Relaxed structures from a DFT study of these cases:
- a C dangling bond (backed by three Si, a C adatom over a second-layer C) with added OH near the interface of SiO2 on the polar faces of 4H-SiC
- a C dangling bond (backed by three Si, a C adatom over a second-layer C) near the interface of SiO2 on the polar faces of 4H-SiC

They can include metastable forms and reference structures, such as a clean host or a free molecule. Learned potentials proposed many of the starting structures, and made any amorphous part.

A periodic cell (C91H8O64Si120, charge +2), relaxed in r2SCAN:
283
Lattice="11.0972 0 0 -0.4268 11.089 0 -0.8096 0.6209 25.9901" pbc="T T T"
C 4.059 4.636 0.509
C 3.169 7.627 0.631
C 7.956 1.041 0.74
C 4.927 1.635 0.653
C 0.968 5.303 0.731
C 6.156 6.864 0.705
C 8.273 9.027 0.708
C 10.846 0.114 0.765
C 1.882 2.385 0.763
C 10.008 3.053 0.788
C 7.03 3.891 0.783
C 9.18 6.067 0.822
C 0.179 8.291 0.806
C 5.299 9.817 0.79
C 2.313 10.562 0.76
Si 3.622 2.901 1.232
Si 2.752 5.855 1.166
Si 6.591 2.176 1.347
Si 5.735 5.132 1.293
Si 4.875 8.086 1.332
Si 1.893 8.82 1.339
Si 7.029 10.322 1.269
Si 1.455 0.663 1.375
Si 0.6 3.581 1.38
Si 8.734 4.318 1.392
Si -0.229 6.587 1.435
Si 7.85 7.322 1.353
Si 9.979 9.502 1.375
Si 4.029 11.044 1.361
Si 9.629 1.367 1.494
C 2.748 5.846 3.132
C 6.591 2.155 3.242
C 3.616 2.902 3.169
C 5.727 5.114 3.202
C 7.873 7.321 3.243
C 4.876 8.074 3.224
C 1.902 8.808 3.235
C 7.031 10.315 3.2
C 4.032 11.039 3.246
C 1.464 0.672 3.263
C 9.598 1.392 3.336
C 0.614 3.613 3.267
C 8.732 4.359 3.272
C -0.225 6.575 3.295
C 9.996 9.525 3.264
Si 3.181 1.181 3.85
Si 5.307 3.39 3.84
Si 2.335 4.129 3.817
Si 4.447 6.343 3.821
Si 1.493 7.075 3.847
Si 6.59 8.574 3.835
Si 6.168 0.434 3.859
Si 0.206 1.899 3.916
Si 8.295 2.636 3.89
Si 10.441 4.847 3.89
Si 7.435 5.597 3.855
Si 9.578 7.808 3.886
Si 3.604 9.309 3.859
Si 0.616 10.03 3.873
Si 8.723 10.756 3.896
C 2.336 4.13 5.742
C 4.455 6.345 5.738
C 6.59 8.57 5.747
C 6.169 0.426 5.765
C 3.18 1.177 5.762
C 0.196 1.903 5.802
C 8.294 2.639 5.784
C 5.311 3.386 5.753
C 10.438 4.855 5.782
C 7.441 5.6 5.76
C 1.488 7.078 5.755
C 9.581 7.814 5.78
C 3.606 9.308 5.762
C 0.618 10.034 5.777
C 8.722 10.765 5.789
Si 1.478 0.672 6.393
Si 9.577 1.405 6.389
Si 6.584 2.148 6.382
Si 3.609 2.897 6.374
Si 0.632 3.632 6.38
Si 8.725 4.367 6.375
Si 5.731 5.113 6.364
Si 2.76 5.85 6.371
Si -0.223 6.585 6.37
Si 7.865 7.332 6.366
Si 4.883 8.072 6.364
Si 1.906 8.804 6.378
Si 10.007 9.541 6.392
Si 7.013 10.284 6.392
Si 4.034 11.031 6.381
C 1.474 0.675 8.296
C 9.575 1.409 8.284
C 6.583 2.145 8.289
C 3.61 2.892 8.283
C 0.632 3.633 8.282
C 8.729 4.368 8.274
C 5.732 5.113 8.271
C 2.759 5.852 8.28
C -0.223 6.591 8.269
C 7.864 7.336 8.262
C 4.885 8.074 8.271
C 1.907 8.807 8.281
C 10.006 9.549 8.291
C 7.013 10.288 8.297
C 4.033 11.029 8.289
Si 9.154 6.111 8.848
Si 7.872 0.923 8.918
Si 4.877 1.659 8.928
Si 1.911 2.402 8.903
Si 10.021 3.126 8.873
Si 7.009 3.872 8.869
Si 4.028 4.614 8.903
Si 1.057 5.358 8.891
Si 6.158 6.844 8.886
Si 3.188 7.577 8.907
Si 0.199 8.321 8.884
Si 8.294 9.056 8.903
Si 5.306 9.794 8.918
Si 2.331 10.533 8.909
Si -0.667 11.277 8.908
C 9.156 6.113 10.74
C 7.875 0.928 10.841
C 1.918 2.402 10.821
C 10.029 3.124 10.787
C 7.013 3.868 10.768
C 4.026 4.613 10.817
C 1.058 5.356 10.814
C 6.157 6.843 10.793
C 3.191 7.581 10.826
C 0.198 8.33 10.787
C 8.293 9.055 10.814
C 5.306 9.797 10.835
C 2.326 10.538 10.807
C -0.673 11.287 10.818
C 4.872 1.66 10.864
Si 8.733 4.375 11.244
Si -0.234 6.608 11.33
Si 1.471 0.676 11.415
Si 6.586 2.153 11.439
Si 0.641 3.615 11.387
Si 5.741 5.11 11.371
Si 2.773 5.861 11.447
Si 7.863 7.321 11.388
Si 1.906 8.821 11.419
Si 10.007 9.556 11.406
Si 9.577 1.42 11.464
Si 3.603 2.906 11.493
Si 4.895 8.079 11.466
Si 7.012 10.286 11.452
Si 4.017 11.008 11.481
C 8.794 4.382 13.125
C 5.761 5.086 13.241
C 1.467 0.688 13.276
C -0.232 6.605 13.27
C 7.877 7.293 13.305
C 1.886 8.828 13.298
C 10.013 9.555 13.285
C 6.579 2.167 13.357
C 0.642 3.61 13.386
C 2.788 5.878 13.364
C 4.912 8.073 13.417
C 7.013 10.292 13.351
C 4.01 10.993 13.41
C 9.574 1.445 13.483
C 3.583 2.923 13.467
Si 10.483 4.876 13.508
Si 7.467 5.535 13.782
Si 8.262 2.742 13.894
Si 4.537 6.327 13.933
Si 1.472 7.122 13.907
Si 9.582 7.827 13.86
Si 0.617 10.058 13.909
Si 6.146 0.422 13.983
Si 3.156 1.15 13.984
Si 0.229 1.866 14.022
Si 5.323 3.412 13.964
Si 6.636 8.558 13.993
Si 8.722 10.754 13.968
Si 2.301 4.212 14.061
Si 3.555 9.24 14.053
C 8.081 4.241 15.177
H 1.238 7.169 15.344
O 9.51 7.882 15.494
O 0.656 10.233 15.55
O 6.058 0.472 15.592
O 2.953 1.034 15.611
O 5.499 3.628 15.592
O 4.814 6.165 15.551
O 6.981 8.551 15.619
O 8.745 10.483 15.592
O 0.443 1.692 15.67
O 1.979 4.496 15.657
O 3.318 8.953 15.66
O 8.918 4.434 16.143
Si 8.48 8.98 16.169
Si 1.53 0.557 16.259
Si 5.171 4.916 16.538
H 8.836 5.301 16.598
Si 2.381 5.146 17.112
O 2.44 6.76 17.074
Si 3.076 8.259 17.134
Si 6.216 0.754 17.172
H 10.413 1.845 17.183
O 7.445 1.796 17.327
O 3.861 4.57 17.401
O 6.278 5.267 17.654
O 8.774 8.901 17.722
O 4.876 1.45 17.766
O 4.544 8.182 17.786
O 6.092 10.396 17.847
O 1.213 11.51 17.851
O 9.996 1.529 17.992
O 2.079 9.114 18.07
O 1.478 4.597 18.327
Si 8.578 2.123 18.447
Si 5.576 9.074 18.647
O 8.669 3.735 18.653
O 8.901 6.417 18.685
Si 8.383 7.947 18.97
Si 1.461 10.322 18.969
O 6.773 8.064 19.053
Si 4.527 2.216 19.164
O 2.964 2.612 19.258
Si 5.852 5.046 19.267
O 5.465 3.49 19.407
Si 8.656 5.058 19.584
O 0.038 10.003 19.646
Si 1.857 3.712 19.661
H 4.783 5.95 19.676
O 8.114 1.361 19.79
O 4.841 9.578 19.972
O 0.486 3.027 20.178
O 7.169 5.269 20.182
O 2.486 10.66 20.19
O 4.93 1.175 20.319
O 9.07 8.521 20.292
O 9.758 4.883 20.733
Si 4.04 10.768 20.697
Si 10.088 9.66 20.835
O 2.425 4.646 20.88
Si 8.647 1.121 21.299
Si -0.535 3.591 21.323
O 9.226 10.937 21.321
O 9.506 2.442 21.704
O 1.04 6.677 21.761
O -0.211 9.017 22.081
O 7.336 0.911 22.235
Si 1.647 5.233 22.191
O 4.511 10.652 22.237
O 0.416 4.187 22.511
Si 0.199 7.625 22.772
Si 5.608 11.507 23.093
O 9.961 6.799 23.213
O 2.532 5.502 23.515
O 5.206 1.559 23.843
O 8.828 4.462 24.101
O 1.151 7.905 24.055
O 4.119 3.701 24.233
O 9.757 2.035 24.315
O 5.081 5.991 24.318
O 3.941 8.189 24.274
O 6.684 8.241 24.284
O 2.382 10.118 24.336
O 8.701 10.379 24.337
O 6.146 10.641 24.331
O -0.008 11.238 24.335
O 2.61 1.591 24.374
Si 9.584 5.878 24.48
Si 3.683 5.176 24.612
Si 4.067 2.205 24.758
Si 5.323 7.514 24.823
Si 2.445 8.564 24.768
Si 7.315 9.666 24.843
Si 1.493 11.322 24.904
Si 9.626 11.629 24.887
Si 8.791 3.124 25.047
O 7.44 2.14 25.332
O -0.098 5.663 25.293
O 8.544 6.764 25.365
H 0.991 3.018 25.657
H 6.253 4.5 25.678
H -0.651 8.864 25.701
H 4.457 10.448 25.687

A periodic cell (C91H8O64Si120), relaxed in r2SCAN:
283
Lattice="11.0972 0 0 -0.4268 11.089 0 -0.8096 0.6209 25.9901" pbc="T T T"
C 4.065 4.631 0.507
C 4.932 1.63 0.648
C 3.174 7.622 0.625
C 7.962 1.037 0.732
C 0.974 5.298 0.725
C 6.161 6.859 0.699
C 8.277 9.023 0.7
C 10.852 0.109 0.758
C 1.888 2.379 0.755
C 10.015 3.048 0.78
C 7.035 3.886 0.774
C 9.185 6.062 0.815
C 0.185 8.285 0.797
C 5.304 9.813 0.781
C 2.319 10.556 0.753
Si 3.627 2.895 1.233
Si 2.757 5.85 1.168
Si 6.597 2.171 1.344
Si 5.742 5.127 1.293
Si 4.88 8.082 1.33
Si 1.898 8.815 1.338
Si 7.034 10.318 1.267
Si 1.461 0.658 1.374
Si 0.608 3.576 1.379
Si 8.739 4.313 1.388
Si -0.223 6.582 1.432
Si 7.856 7.318 1.351
Si 9.985 9.496 1.372
Si 4.034 11.039 1.36
Si 9.635 1.362 1.49
C 2.753 5.841 3.123
C 6.596 2.149 3.232
C 3.622 2.896 3.161
C 5.731 5.11 3.193
C 7.878 7.317 3.232
C 4.88 8.07 3.214
C 1.907 8.803 3.227
C 7.036 10.31 3.188
C 4.036 11.034 3.238
C 1.47 0.667 3.255
C 9.604 1.386 3.325
C 0.621 3.607 3.258
C 8.738 4.354 3.26
C -0.219 6.57 3.285
C 10.002 9.519 3.254
Si 5.312 3.385 3.84
Si 2.342 4.124 3.818
Si 4.451 6.339 3.821
Si 1.499 7.071 3.848
Si 6.594 8.57 3.834
Si 6.173 0.427 3.857
Si 3.186 1.177 3.853
Si 0.212 1.894 3.916
Si 8.3 2.63 3.887
Si 10.447 4.842 3.889
Si 7.441 5.593 3.853
Si 9.584 7.803 3.885
Si 3.609 9.305 3.861
Si 0.621 10.025 3.875
Si 8.728 10.749 3.894
C 5.315 3.381 5.741
C 2.345 4.126 5.731
C 7.444 5.596 5.744
C 4.456 6.343 5.726
C 1.496 7.074 5.745
C 6.592 8.566 5.734
C 6.172 0.418 5.751
C 3.186 1.173 5.756
C 0.203 1.897 5.791
C 8.299 2.632 5.768
C 10.445 4.85 5.768
C 9.587 7.808 5.768
C 3.61 9.304 5.756
C 0.624 10.03 5.77
C 8.726 10.756 5.776
Si 1.484 0.669 6.401
Si 9.581 1.397 6.386
Si 6.588 2.139 6.377
Si 3.615 2.894 6.384
Si 0.641 3.629 6.38
Si 8.73 4.362 6.372
Si 5.732 5.112 6.36
Si 2.765 5.845 6.38
Si -0.214 6.579 6.371
Si 7.867 7.328 6.363
Si 4.887 8.068 6.37
Si 1.91 8.799 6.387
Si 10.013 9.533 6.396
Si 7.017 10.279 6.394
Si 4.039 11.027 6.388
C 8.733 4.361 8.249
C 5.729 5.115 8.245
C -0.211 6.586 8.247
C 7.865 7.337 8.239
C 1.482 0.674 8.29
C 9.58 1.396 8.259
C 6.584 2.132 8.261
C 3.616 2.89 8.283
C 0.646 3.631 8.26
C 2.762 5.846 8.278
C 4.889 8.069 8.266
C 1.91 8.802 8.278
C 10.014 9.54 8.279
C 7.016 10.284 8.285
C 4.037 11.025 8.286
Si 6.996 3.864 8.842
Si 9.164 6.117 8.832
Si 7.876 0.922 8.917
Si 4.884 1.656 8.94
Si 1.913 2.405 8.924
Si 10.039 3.113 8.857
Si 4.036 4.613 8.918
Si 1.056 5.351 8.91
Si 6.166 6.836 8.89
Si 3.191 7.571 8.918
Si 0.2 8.307 8.9
Si 8.299 9.053 8.904
Si 5.311 9.789 8.924
Si 2.335 10.528 8.917
Si -0.661 11.271 8.909
C 10.05 3.103 10.72
C 6.987 3.856 10.694
C 9.162 6.123 10.682
C 7.88 0.928 10.828
C 1.911 2.415 10.83
C 4.039 4.616 10.827
C 1.055 5.35 10.819
C 6.167 6.838 10.787
C 3.194 7.575 10.825
C 0.196 8.305 10.79
C 8.298 9.056 10.798
C 5.311 9.791 10.832
C 2.331 10.531 10.807
C -0.663 11.28 10.799
C 4.881 1.657 10.868
Si 8.73 4.36 11.131
Si 1.475 0.682 11.415
Si 5.771 5.101 11.394
Si -0.253 6.571 11.394
Si 7.883 7.311 11.388
Si 1.898 8.807 11.424
Si 10.016 9.551 11.401
Si 9.59 1.428 11.457
Si 6.606 2.17 11.453
Si 3.603 2.907 11.505
Si 0.609 3.627 11.456
Si 2.766 5.851 11.46
Si 4.902 8.067 11.47
Si 7.022 10.288 11.45
Si 4.024 11.006 11.487
C 8.731 4.341 12.859
C 1.479 0.686 13.272
C 5.813 5.092 13.275
C -0.278 6.548 13.29
C 7.901 7.292 13.278
C 1.879 8.807 13.3
C 10.019 9.564 13.273
C 7.02 10.29 13.345
C 9.59 1.446 13.427
C 6.616 2.18 13.379
C 0.573 3.632 13.404
C 2.784 5.868 13.369
C 4.918 8.063 13.417
C 4.021 10.99 13.415
C 3.587 2.929 13.474
Si 10.218 4.809 13.833
Si 7.631 5.47 13.799
Si 8.358 2.861 13.886
Si 4.554 6.307 13.934
Si 1.422 7.084 13.901
Si 9.599 7.82 13.85
Si 0.618 10.055 13.895
Si 8.733 10.777 13.947
Si 6.169 0.442 13.98
Si 3.162 1.155 13.977
Si 0.225 1.883 13.995
Si 5.355 3.421 13.967
Si 2.249 4.203 14.049
Si 6.662 8.537 13.973
Si 3.555 9.227 14.041
C 8.783 4.462 15.165
H 1.252 7.155 15.347
O 9.54 7.939 15.483
O 0.661 10.227 15.543
O 6.065 0.493 15.599
O 2.948 1.038 15.609
O 5.532 3.633 15.605
O 4.795 6.168 15.569
O 6.988 8.559 15.609
O 8.737 10.51 15.582
O 0.423 1.682 15.657
O 1.987 4.49 15.668
O 3.319 8.96 15.659
Si 8.489 8.994 16.147
Si 1.514 0.564 16.232
O 8.936 4.546 16.5
Si 5.174 4.912 16.532
H 8.084 4.651 16.948
H 10.359 1.946 17.115
Si 2.386 5.147 17.104
O 2.443 6.762 17.097
Si 3.069 8.263 17.119
Si 6.203 0.792 17.168
O 7.424 1.83 17.38
O 3.868 4.571 17.415
O 6.277 5.247 17.678
O 8.757 8.913 17.715
O 1.629 0.428 17.834
O 4.861 1.496 17.767
O 4.532 8.2 17.79
O 6.055 10.437 17.867
O 10.012 1.671 17.974
O 2.076 9.118 18.074
O 1.49 4.616 18.34
Si 8.572 2.151 18.477
Si 5.557 9.1 18.641
O 8.884 6.465 18.833
O 8.556 3.726 18.868
Si 1.456 10.338 18.945
Si 8.363 7.997 18.983
O 6.752 8.101 19.064
Si 4.503 2.241 19.168
O 2.929 2.601 19.285
Si 5.809 5.075 19.284
O 5.412 3.524 19.469
H 4.73 5.989 19.639
O 0.038 10.03 19.648
Si 1.837 3.725 19.663
Si 8.594 5.111 19.694
O 8.183 1.276 19.786
O 4.82 9.583 19.98
O 0.444 3.085 20.191
O 7.086 5.337 20.25
O 2.473 10.683 20.182
O 4.924 1.189 20.314
O 9.012 8.636 20.305
Si 4.026 10.784 20.684
O 9.705 4.936 20.845
Si -0.999 9.7 20.844
O 2.426 4.632 20.901
Si 8.671 1.124 21.312
Si -0.567 3.629 21.351
O 9.303 10.988 21.413
O 9.475 2.477 21.723
O 1.046 6.668 21.765
O -0.195 9.008 22.066
O 7.343 0.905 22.231
Si 1.648 5.224 22.202
O 4.497 10.671 22.232
O 0.413 4.19 22.541
Si 0.205 7.624 22.764
Si 5.609 11.508 23.08
O 9.963 6.808 23.215
O 2.534 5.504 23.525
O 5.221 1.562 23.847
O 8.838 4.458 24.095
O 1.155 7.904 24.05
O 4.116 3.696 24.227
O 9.771 2.031 24.312
O 5.085 5.985 24.314
O 3.945 8.181 24.268
O 6.687 8.235 24.278
O 2.388 10.112 24.332
O 8.703 10.377 24.333
O 6.146 10.631 24.315
O 0 11.23 24.331
O 2.62 1.581 24.366
Si 9.591 5.876 24.475
Si 3.686 5.171 24.616
Si 4.073 2.201 24.756
Si 5.328 7.508 24.821
Si 2.45 8.557 24.767
Si 7.316 9.663 24.838
Si 1.5 11.315 24.901
Si 9.633 11.623 24.884
Si 8.802 3.12 25.043
O 7.451 2.135 25.323
O -0.091 5.661 25.285
O 8.546 6.756 25.357
H 0.998 3.013 25.65
H 6.258 4.496 25.67
H -0.644 8.859 25.692
H 4.461 10.444 25.679

A periodic cell (C91H8O64Si120, charge +1, net moment 1 μB), relaxed in r2SCAN:
283
Lattice="11.0972 0 0 -0.4268 11.089 0 -0.8096 0.6209 25.9901" pbc="T T T"
C 4.063 4.627 0.509
C 4.929 1.627 0.648
C 3.172 7.617 0.626
C 7.959 1.032 0.734
C 0.972 5.293 0.726
C 6.159 6.855 0.701
C 8.275 9.018 0.702
C 10.849 0.104 0.76
C 1.885 2.375 0.756
C 10.012 3.044 0.782
C 7.033 3.881 0.777
C 9.182 6.057 0.816
C 0.182 8.28 0.8
C 5.302 9.808 0.783
C 2.316 10.551 0.754
Si 3.624 2.891 1.232
Si 2.754 5.846 1.167
Si 6.594 2.167 1.343
Si 5.739 5.122 1.293
Si 4.878 8.077 1.33
Si 1.895 8.809 1.337
Si 7.032 10.313 1.266
Si 1.458 0.653 1.372
Si 0.604 3.571 1.378
Si 8.737 4.308 1.388
Si -0.226 6.577 1.432
Si 7.853 7.313 1.35
Si 9.982 9.491 1.372
Si 4.031 11.034 1.357
Si 9.632 1.357 1.49
C 2.749 5.836 3.126
C 6.593 2.144 3.234
C 3.618 2.892 3.163
C 5.728 5.104 3.196
C 7.875 7.311 3.235
C 4.877 8.064 3.217
C 1.903 8.797 3.229
C 7.032 10.304 3.191
C 4.033 11.029 3.239
C 1.467 0.662 3.256
C 9.6 1.381 3.328
C 0.617 3.602 3.26
C 8.734 4.348 3.264
C -0.223 6.564 3.288
C 9.999 9.514 3.257
Si 3.183 1.172 3.849
Si 5.308 3.38 3.838
Si 2.338 4.119 3.817
Si 4.447 6.333 3.82
Si 1.495 7.065 3.847
Si 6.591 8.563 3.832
Si 6.169 0.422 3.854
Si 0.208 1.889 3.914
Si 8.296 2.625 3.886
Si 10.443 4.837 3.888
Si 7.437 5.587 3.852
Si 9.581 7.796 3.884
Si 3.605 9.299 3.858
Si 0.618 10.02 3.872
Si 8.724 10.745 3.892
C 5.31 3.375 5.744
C 2.338 4.12 5.735
C 7.44 5.589 5.75
C 4.452 6.336 5.73
C 1.489 7.067 5.75
C 6.589 8.558 5.737
C 6.168 0.413 5.753
C 3.182 1.168 5.756
C 0.198 1.892 5.794
C 8.294 2.627 5.772
C 10.439 4.843 5.773
C 9.583 7.801 5.771
C 3.606 9.297 5.756
C 0.62 10.025 5.771
C 8.722 10.752 5.778
Si 1.481 0.664 6.395
Si 9.577 1.393 6.383
Si 6.582 2.135 6.374
Si 3.608 2.888 6.379
Si 0.635 3.622 6.38
Si 8.725 4.355 6.372
Si 5.728 5.104 6.36
Si 2.76 5.838 6.377
Si -0.221 6.572 6.372
Si 7.865 7.32 6.363
Si 4.882 8.061 6.364
Si 1.906 8.793 6.381
Si 10.009 9.527 6.388
Si 7.012 10.272 6.386
Si 4.034 11.02 6.381
C 7.863 7.325 8.249
C 1.479 0.669 8.29
C 9.576 1.394 8.266
C 6.577 2.129 8.268
C 3.607 2.885 8.286
C 0.636 3.625 8.269
C 8.727 4.354 8.258
C 5.727 5.106 8.253
C 2.757 5.839 8.282
C -0.22 6.576 8.258
C 4.883 8.062 8.265
C 1.905 8.795 8.277
C 10.009 9.534 8.276
C 7.01 10.276 8.282
C 4.031 11.017 8.283
Si 6.997 3.86 8.849
Si 9.156 6.099 8.844
Si 7.87 0.911 8.902
Si 4.873 1.648 8.926
Si 1.905 2.4 8.922
Si 10.029 3.113 8.864
Si 4.031 4.606 8.915
Si 1.052 5.344 8.909
Si 6.159 6.83 8.885
Si 3.185 7.564 8.912
Si 0.196 8.301 8.891
Si 8.295 9.047 8.892
Si 5.304 9.782 8.915
Si 2.329 10.52 8.91
Si -0.662 11.263 8.894
C 10.036 3.103 10.749
C 6.991 3.85 10.72
C 9.153 6.098 10.716
C 7.872 0.916 10.819
C 1.901 2.412 10.839
C 4.035 4.609 10.832
C 1.052 5.342 10.824
C 6.159 6.832 10.786
C 3.187 7.568 10.825
C 0.191 8.3 10.783
C 8.295 9.051 10.789
C 5.303 9.784 10.827
C 2.323 10.524 10.805
C -0.661 11.268 10.789
C 4.862 1.646 10.86
Si 8.723 4.344 11.196
Si 1.472 0.676 11.411
Si 9.591 1.403 11.414
Si 6.582 2.148 11.41
Si 5.763 5.1 11.391
Si -0.25 6.572 11.382
Si 7.873 7.314 11.372
Si 1.892 8.801 11.418
Si 10.013 9.542 11.387
Si 7.013 10.274 11.437
Si 3.596 2.903 11.503
Si 0.605 3.627 11.464
Si 2.762 5.846 11.459
Si 4.893 8.062 11.464
Si 4.013 10.994 11.48
C 8.72 4.316 12.983
C 1.471 0.685 13.271
C 5.806 5.095 13.281
C -0.273 6.561 13.271
C 7.894 7.307 13.256
C 1.873 8.804 13.297
C 10.018 9.559 13.26
C 7.011 10.279 13.334
C 9.596 1.403 13.406
C 6.578 2.143 13.351
C 0.565 3.638 13.439
C 2.779 5.864 13.373
C 4.91 8.06 13.413
C 4.006 10.978 13.411
C 3.587 2.925 13.478
Si 8.308 2.698 13.716
Si 7.589 5.532 13.799
Si 9.598 7.829 13.834
Si 10.257 4.862 13.862
Si 4.54 6.312 13.936
Si 1.423 7.087 13.902
Si 0.615 10.051 13.895
Si 8.725 10.742 13.936
Si 6.146 0.405 13.974
Si 3.156 1.149 13.979
Si 0.226 1.876 14.004
Si 5.348 3.42 13.966
Si 6.649 8.535 13.967
Si 3.545 9.22 14.042
Si 2.257 4.201 14.067
C 8.866 5.067 15.256
H 1.239 7.145 15.348
O 9.537 7.944 15.466
O 0.657 10.217 15.541
O 6.071 0.484 15.588
O 2.938 1.036 15.608
O 5.563 3.636 15.596
O 4.81 6.169 15.564
O 6.99 8.544 15.6
O 8.731 10.505 15.571
O 0.405 1.66 15.66
O 2.005 4.481 15.683
O 3.315 8.954 15.658
Si 8.486 8.992 16.146
Si 1.512 0.549 16.24
Si 5.196 4.915 16.525
O 8.952 5.144 16.531
H 8.083 5.278 16.981
H 10.363 1.83 17.114
Si 2.408 5.146 17.119
O 2.454 6.76 17.091
Si 3.074 8.263 17.125
Si 6.218 0.774 17.163
O 7.436 1.821 17.361
O 3.899 4.579 17.416
O 6.323 5.268 17.647
O 8.76 8.904 17.708
O 4.869 1.465 17.755
O 4.542 8.197 17.782
O 1.202 11.509 17.837
O 6.083 10.42 17.853
O 10.007 1.61 17.983
O 2.083 9.117 18.076
O 1.512 4.61 18.347
Si 8.58 2.154 18.463
Si 5.567 9.094 18.64
O 8.633 3.761 18.729
O 8.897 6.472 18.832
Si 8.369 8.001 18.993
Si 1.464 10.334 18.957
O 6.758 8.088 19.06
Si 4.527 2.225 19.155
O 2.963 2.608 19.277
Si 5.854 5.054 19.267
O 5.463 3.501 19.402
H 4.78 5.967 19.632
Si 1.865 3.719 19.674
Si 8.644 5.089 19.662
O 0.047 10.022 19.655
O 8.159 1.353 19.803
O 4.83 9.587 19.97
O 0.483 3.055 20.198
O 7.136 5.278 20.228
O 2.487 10.688 20.181
O 4.946 1.187 20.309
O 9.016 8.639 20.307
Si 4.04 10.785 20.687
O 9.75 4.905 20.804
O 2.443 4.64 20.902
Si -0.997 9.705 20.851
Si 8.669 1.142 21.319
Si -0.529 3.61 21.354
O 9.291 10.997 21.384
O 9.499 2.476 21.734
O 1.046 6.673 21.763
O -0.204 9.012 22.076
O 7.347 0.915 22.239
Si 1.661 5.235 22.203
O 4.51 10.669 22.231
O 0.435 4.189 22.54
Si 0.201 7.623 22.768
Si 5.614 11.511 23.088
O 9.963 6.798 23.211
O 2.543 5.521 23.525
O 5.217 1.562 23.846
O 8.837 4.453 24.095
O 1.15 7.902 24.054
O 4.104 3.693 24.225
O 9.768 2.026 24.315
O 5.091 5.979 24.319
O 3.943 8.173 24.27
O 6.686 8.233 24.279
O 2.389 10.107 24.332
O 8.703 10.371 24.332
O 6.147 10.633 24.32
O -0.003 11.224 24.331
O 2.616 1.576 24.366
Si 9.589 5.871 24.475
Si 3.689 5.17 24.618
Si 4.067 2.199 24.755
Si 5.328 7.504 24.822
Si 2.448 8.552 24.767
Si 7.316 9.659 24.839
Si 1.497 11.309 24.901
Si 9.632 11.618 24.885
Si 8.799 3.115 25.044
O 7.448 2.131 25.324
O -0.093 5.657 25.287
O 8.544 6.753 25.358
H 0.995 3.009 25.651
H 6.256 4.492 25.672
H -0.648 8.853 25.694
H 4.458 10.438 25.68
